NbHfSr2O6 (No. 123); SevenNet-0 (machine-learned potential); volume per atom 13.9 Å3/atom